With DFT-PBEsol, we obtain for the perovskite compound BaTiO$_{3}$ ((001) film clamped to the lattice of SrVO3, space group P4mm, pseudocubic axes a ≤ b) (remark: not checked against measurements) a lattice constant a of 3.811 Å, a lattice constant b of 3.811 Å, a lattice constant c of 4.365 Å, a volume per formula unit of 63.39 Å³ and a mean bond angle at the anions that join octahedra of 168.5 degrees. Calculations on the reaction MeSO3H → O3SMe* + H* (by O-H scission; MeSO3H = methanesulfonic acid) on bare Mo(110) (1.12 nm² cell, gas at 10 Pa) with transition-state theory on optB88-vdW//r2SCAN+rVV10 (remark: r2SCAN+rVV10 missed its lab check on sticking probabilities; a lower, reacted state exists; an upper limit; no saddle was found) yield a log10 of the reaction probability per collision (250 °C) of 0.0. With HISS, we obtain for a carbon interstitial defect (C$_{\mathrm{i}}$) in monoclinic hafnium oxide (P2$_{1}$/c, monoclinic) (net spin 1 μB at charge +3 and 0 μB at charge +2, in a metastable form at charge +3) (remark: one charge is never the lowest (negative U); such values missed their lab check) a vertical emission energy if radiative (electron capture at charge +3) of 3.47 eV. Calculations on decomposition of adsorbed CHOH to adsorbed CH and adsorbed OH on the Ru(10$\bar{1}$1) surface with RPBE//rev-vdW-DF2 (remark: not checked against measurements) yield a reaction energy (each species adsorbed separately) of -1.56 eV. With r2SCAN+rVV10 on rescaled PBEsol geometries, we obtain for the step along [1-11] on the (110) surface of NiAl (Pm-3m) (unreconstructed, one layer high, from the vicinal (3 2 -1) surface with terraces 5.8 Å wide) (remark: this method missed its lab check) a step formation energy per period of 779 meV and a step formation energy per length of 157.5 meV/Å. With ωB97M-V//r2SCAN+rVV10 with a CCSD(T) cluster correction, we obtain for the reaction GeH4(g) + Cl* → H* + GeH3Cl(g) (exchange with a surface group; the two bonds swap partners) at a surface Si atom on Si(001)-(2×1)-Cl surface with the in-plane lattice strained −3.0% from its unstrained value (2.22 nm² cell) (remark: not checked against measurements; includes a rearrangement after desorption) a desorption energy of the gaseous product of -0.11 eV. Calculations on an O atom (neighbours Ga at 1.85 Å (which has 4 O), Zn at 2.05 Å (4 O), In at 2.20 Å (5 O), Zn at 2.26 Å (4 O); 2.93 Å from the defect) at an O vacancy holding one H (charge +1; as H on metal; the missing O was bonded to 2 Ga and 1 Zn; nearest metals Ga at 1.9 Å, Zn at 2.4 Å, Ga at 2.9 Å, Ga at 3.0 Å and In at 3.5 Å) in amorphous InGaZnO4 with r2SCAN ΔSCF (remark: not checked against measurements; a learned potential made the glass; without the cell's charged background, about 0.2 eV higher per unit of positive charge) yield a core-level O 1s binding-energy shift (relative to its element's mean in the defect-free film) of 0.52 eV. With PBEsol ΔSCF on r2SCAN geometries, we obtain for a missing silicon atom (V$_{\mathrm{Si}}$) in beta-silicon nitride (charge -2, on the N site with 3 Si at 1.73 Å, atom: Si with 4 N at 1.62 to 1.77 Å, 2.9 Å from the defect) (remark: such values missed their lab check; the frozen core may make Si's shifts 10 to 20% too large) a core-level Si 2p binding-energy shift (relative to the perfect crystal) of -1.88 eV.